compound; space group; method; remark; bulk modulus B_0 [GPa]; measured
double perovskite cesium silver antimony bromide; No. 225; PET-OMat-S (machine-learned potential); -; 23; -
yttrium tantalate; No. 65; DFT-PBEsol; -; 186; -
IrCuAl2; P4/mmm; DFT-PBEsol; -; 188; -
WMoN₂; No. 25; DFT-PBE; -; 355; -
BaSr₂Nb₃O₉; No. 164; SevenNet-0 (machine-learned potential); -; 171; -
CdZnO₂; No. 156; vdW-DF2; -; 101; -
CoAl₂; No. 164; EAM (force field); doubtful: it relaxed to a cell whose proportions differ from the given one's by over 8%; 93; -
manganese dibromide; No. 164; DFT (LDA); not the ground state; 27; bulk modulus 18.7 GPa
In₄PN₃; No. 215; DFT-PBEsol; -; 110; -
Ni₄AlSi; No. 187; SevenNet-l3i5 (machine-learned potential); -; 194; -
NbMo; Cmmm; PET-OMAD-S (machine-learned potential); -; 202; -
Ge3S2Te; P-3m1; DFT (LDA); -; 69; -
dititanium nitride; No. 164; GFN1-xTB (tight binding); doubtful: the cell is unstable against strain in DFT; 201; -
InGaSb₂; No. 156; MACE-MPA-0 (machine-learned potential); -; 44; -
SrZn₃O₄; No. 166; SevenNet-l3i5+D3(BJ) (machine-learned potential); -; 141; -
rock-salt VC; Fm-3m; DFT-PBE; -; 309; -